Simulation summary

Q: What does r2SCAN give for orthorhombic Pr<sub>4</sub>O<sub>4</sub>(PO<sub>4</sub>)Cl (Pmn2<sub>1</sub>)?
A: The average Bader volume of Pr is 18.2 Å3, the average Bader volume of P is 2.8 Å3, the average Bader volume of O is 14.7 Å3 and the average Bader volume of Cl is 32.2 Å3.

Q: What does r2SCAN give for GdY3S6 (P21/m)?
A: The average Bader volume of Gd is 16.9 Å3, the average Bader volume of Y is 14.4 Å3 and the average Bader volume of S is 29.0 Å3.